DFT results

crystal & symmetry & case & functional & remark & result \\
\hline
Mg4PdZn2 & - & (0001) film, about 7 Å thick (on the ordered crystal's own axes), with In for the outermost Mg & optB88-vdW & - & work function φ 4.64 eV \\
monoclinic Mg$_2$Cd$_3$Se$_3$Te$_2$ & Cm & neutral V$_{\mathrm{Te}}$ defect (next to 1 Cd and 3 Mg), supercell size: 30 atoms, reference: pure elements & LDA & doubtful: it includes the strain energy of another functional's geometry & E$_f$ 3.29 eV \\
Cu4ScLa (10-10) & P6/mmm, #191 & 7.3 Å thick & r2SCAN & - & work function φ 3.80 eV \\
tetragonal Zr$_2$Sn & I4/mmm & neutral Zr$_{\mathrm{i}}$ defect, 27-atom cell, Sn-rich growth conditions & LDA & doubtful: it includes the strain energy of another functional's geometry & E$_f$ 4.27 eV \\
hexagonal HfRh$_6$Si$_4$ & P$\bar{6}$m2 & neutral V$_{\mathrm{Si}}$ defect (9-fold site), supercell size: 33 atoms, reference: pure elements & PET-OMat-S (machine-learned potential) & - & E$_f$ 3.79 eV \\
tetragonal SrPd$_4$In$_6$ & I$\bar{4}$2m & - & PBEsol & - & C$_{33}$ 148.1 GPa; C$_{44}$ 30.08 GPa; ν$_H$ 0.339; longitudinal sound velocity v$_l$ (polycrystalline) 3.948 km/s; S-wave velocity of the polycrystalline material 1.950 km/s; θ$_D$ from elastic constants 232.6 K \\
monoclinic Sr$_2$TiPbO$_6$ & P2$_1$/c & neutral V$_{\mathrm{O}}$ defect (site 3 of 3), supercell size: 40 atoms, reference: pure elements & r2SCAN & - & E$_f$ 2.25 eV \\
Zr3RuFe2 & P4/mmm & (101) surface, 9.0 Å film & r2SCAN & - & electronic density of states near the Fermi level (within about 0.2 eV) 0.710 states/eV per atom; spin polarization near the Fermi level -15.10 %; largest single-site spin moment (m$_{max}$) 2.891 μB \\
orthorhombic Ni$_2$CuAl$_4$ & Amm2 & (010) slab, t$_{film}$ = 4.1 Å & HSE06 & - & theoretical band gap 0.00 eV \\
orthorhombic Ru$_2$Cl$_5$I & Amm2 & Mn$_{\mathrm{Ru}}$ defect, 1 out of 8 & HSE06 & doubtful: it includes the strain energy of another functional's geometry & ΔE$_{sub}$ -2.32 eV \\
Hf$_2$Zr$_3$S$_7$Se$_3$ & - & Hf-site vanadium (next to 2 S and 4 Se) in a sheet, 1 out of 4 & HSE06 & - & theoretical widest band gap in the vicinity of the Fermi level 0.983 eV; theoretical HOMO-LUMO energy gap ΔE$_{HL}$ 0.983 eV; total spin magnetic moment of the cell 1 μB; largest single-site spin moment (m$_{max}$) 1.158 μB \\
rhombohedral YNiAl$_4$Ge$_2$ & R$\bar{3}$m & (11$\bar{2}$0) slab, t$_{film}$ = 8.1 Å & r2SCAN & - & work function φ 4.26 eV \\
cubic Cu$_7$Ge & Fm$\bar{3}$m & - & OFR2 & doubtful & electronic density of states near the Fermi level (within about 0.4 eV) 0.308 states/eV per atom \\
orthorhombic La$_2$In$_3$Al & Fmmm & - & BEEF-vdW & - & electronic density of states near the Fermi level (within about 0.4 eV) 0.641 states/eV per atom \\
triclinic Rb$_3$KThSe$_4$ & P1 & - & PBEsol & - & volume per atom 38.5 A^3/atom \\
tetragonal NbVB & I4/mmm & (001) slab, t$_{film}$ = 19.5 Å & r2SCAN & - & surface formation energy 3.20 J/m² \\
Na2LiTaS4 & P-42m & W substituting for Ta, 1 in 4 & rSCAN & doubtful: it includes the strain energy of another functional's geometry & ΔE$_{sub}$ 2.62 eV \\
IrRhGe4 & I41/amd & (110) surface, 8.3 Å film & r2SCAN+SOC & - & work function φ 4.72 eV \\
RuCu4Al5 & Cm & neutral Cu vacancy (next to 6 Al, 3 Cu and 1 Ru), 30-atom cell, from the pure elements & r2SCAN+SOC & doubtful: it includes the strain energy of another functional's geometry & E$_f$ 1.52 eV \\
chalcopyrite MgSiP$_2$ & - & Ta$_{\mathrm{Mg}}$ defect, 1 out of 10 & PBEsol & - & total spin magnetic moment of the cell 1.071 μB; largest single-site spin moment (m$_{max}$) 0.489 μB \\
tetragonal Ir$_2$PdGa$_3$ & P4/mmm & (110) slab, t$_{film}$ = 4.1 Å & r2SCAN & - & surface formation energy 1.68 J/m² \\
hexagonal Cu$_2$Sn$_3$ & P6$_3$/mmc & - & PBEsol & - & volume per atom 20.3 A^3/atom \\
tetragonal HfZrAg & P4/nmm & - & r2SCAN & - & lattice parameter along the a axis 3.139 Å; unit cell dimension c 12.71 Å; crystal density 10.01 g/cm³; avg. NN distance r$_{NN}$ 3.022 Å; separation of the closest pair of atoms 2.867 Å \\
cubic AgIn$_3$ & Pm$\bar{3}$m & neutral V$_{\mathrm{In}}$ defect (10-fold site), 24-site supercell & r2SCAN & - & mean radial displacement of the defect's first coordination shell (positive outward) -0.324 Å; maximum atomic displacement in the host lattice 2.643 Å \\